Computed values

1. TaN(001)–amorphous SiO2–TaN(001) junction with O added at an areal density of 4.0 nm⁻², Ta atom (bonded to 5 N at 2.18 to 2.34 Å; 1.9 Å from the defect's centre; 4.4 Å into the electrode from the electrode's other outer plane) at an N vacancy (4.4 Å into the electrode from the electrode's outer plane) in a stack: r2SCAN ΔSCF (remark: atoms' shifts narrowly missed their lab check; one small model of the interface) Ta 4f binding energy relative to gas-phase TaF5 (solid referenced to the Fermi level, gas to the vacuum level) -12.21 eV, ΔEB(Ta 4f) relative to the electrode-interior average without the defect -0.39 eV